Crystal	Case	Theory	Theoretical E_gap [eV]
SnS2	sheet, +1.5% biaxial strain in its plane	HSE06@PBE	2.46